Task: estimate the HSE06 result for a (001)-oriented Ca2LaIr surface in Pnma, #62 (d_slab = 9.8 Å).
Answer: average DOS within approximately ±0.2 eV of the Fermi level 0.563 states/eV per atom

Task: estimate the PBEsol+SOC result for MnAl4 in I4/m, #87.
Answer: average DOS within approximately ±0.2 eV of the Fermi level 0.516 states/eV per atom, highest spin moment of any atom 1.438 Bohr magnetons and maximum on-site orbital magnetic moment (absolute value) 0.017 Bohr magnetons

Task: estimate the PBEsol result for a (11-20)-oriented Hf2ZrVN4 surface in R3m, #160 (d_slab = 7.9 Å).
Answer: average DOS within approximately ±0.2 eV of the Fermi level 0.551 states/eV per atom

Q: What does r2SCAN+rVV10 give for PtNi3Cu2Al4 in P3m1?
A: The average DOS within approximately ±0.2 eV of the Fermi level is 0.497 states/eV per atom.

Q: What does mBEEF give for the (110) surface of MgNbZn2 in P4/mmm (8.3 Å film) (remark: doubtful)?
A: The average DOS within approximately ±0.2 eV of the Fermi level is 0.512 states/eV per atom.

Q: What does PBEsol give for a (0001)-oriented Ta5Mo2 surface in R-3m, #166 (d_slab = 19.5 Å)?
A: The average DOS within approximately ±0.2 eV of the Fermi level is 1.066 states/eV per atom.

Task: estimate the HSE06 result for a (001) surface slab of CrAl12 (approx. thickness 8 Å, Si instead of the outermost Al).
Answer: average DOS within approximately ±0.2 eV of the Fermi level 0.418 states/eV per atom

Q: What does PBEsol give for a (010)-oriented CaYRhGa surface in Amm2, #38 (d_slab = 6.0 Å)?
A: The average DOS within approximately ±0.2 eV of the Fermi level is 0.939 states/eV per atom.

Q: What does rMGGAC give for a (0001)-oriented Au2Bi3 surface in P6_3/mmc, #194 (d_slab = 6.7 Å) (remark: doubtful)?
A: The average DOS within approximately ±0.2 eV of the Fermi level is 0.798 states/eV per atom.

Q: What does r²SCAN give for a (001)-oriented Rh surface in Fm-3m, #225 (d_slab = 5.7 Å)?
A: The average DOS within approximately ±0.2 eV of the Fermi level is 1.479 states/eV per atom.

Q: What does MS-PBEl give for a (001)-oriented Sr2P surface in Fd-3m, #227 (d_slab = 12.5 Å)?
A: The average DOS within approximately ±0.2 eV of the Fermi level is 0.436 states/eV per atom.

Q: What does PBEsol give for a (110) surface slab of Hf3RuPd2 (approx. thickness 9 Å, Rh instead of the outermost Pd)?
A: The average DOS within approximately ±0.2 eV of the Fermi level is 0.662 states/eV per atom.

Q: What does PBEsol give for a (010)-oriented Ca3Pt4Ga2 surface in C2/m, #12 (d_slab = 4.2 Å) (remark: doubtful)?
A: The average DOS within approximately ±0.2 eV of the Fermi level is 0.441 states/eV per atom.

Task: estimate the rev-vdW-DF2 result for a (100)-oriented Ti2Zn5Si surface in Pbam, #55 (d_slab = 10.9 Å).
Answer: average DOS within approximately ±0.2 eV of the Fermi level 0.626 states/eV per atom

Q: What does HSE06 give for a (101)-oriented Ti4Ru5Ge surface in P4/mmm, #123 (d_slab = 9.0 Å)?
A: The average DOS within approximately ±0.2 eV of the Fermi level is 0.231 states/eV per atom.

Q: What does HSE06 give for Hf2Pd2Au in Cmcm?
A: The average DOS within approximately ±0.2 eV of the Fermi level is 0.400 states/eV per atom.

Q: What does PBEsol give for a (100)-oriented Sr2Pt2Pd2P3 surface in I-4m2, #119 (d_slab = 4.2 Å)?
A: The average DOS within approximately ±0.2 eV of the Fermi level is 0.582 states/eV per atom.

Task: estimate the PBEsol result for a (100)-oriented Nb5Bi surface in Cmmm, #65 (d_slab = 4.6 Å) (remark: doubtful).
Answer: average DOS within approximately ±0.2 eV of the Fermi level 0.817 states/eV per atom

Task: estimate the PBEsol result for a (110)-oriented HfPd2Ag surface in P4/mmm, #123 (d_slab = 7.2 Å) (remark: doubtful).
Answer: average DOS within approximately ±0.2 eV of the Fermi level 0.426 states/eV per atom

Task: estimate the r2SCAN+D3(BJ)-ATM result for a (11-20)-oriented Mg2Ag3In surface in P-3m1, #164 (d_slab = 7.0 Å) (remark: doubtful).
Answer: average DOS within approximately ±0.2 eV of the Fermi level 0.411 states/eV per atom

Task: estimate the HSE06 result for MnHfSb2 in P-3m1, #164.
Answer: average DOS within approximately ±0.2 eV of the Fermi level 0.298 states/eV per atom, spin polarisation near the Fermi level -3.29 % and highest spin moment of any atom 4.115 Bohr magnetons

Q: What does PBEsol give for a (101)-oriented ZrVAg surface in P4/nmm, #129 (d_slab = 11.8 Å)?
A: The average DOS within approximately ±0.2 eV of the Fermi level is 1.043 states/eV per atom.

Task: estimate the r2SCAN+SOC result for a (110)-oriented TiTaNbRu3 surface in P4mm, #99 (d_slab = 6.5 Å) (remark: doubtful).
Answer: average DOS within approximately ±0.2 eV of the Fermi level 0.770 states/eV per atom

Q: What does HSE06 give for the (100) surface of SrRhZn in P4/nmm (6.7 Å film)?
A: The average DOS within approximately ±0.2 eV of the Fermi level is 0.280 states/eV per atom.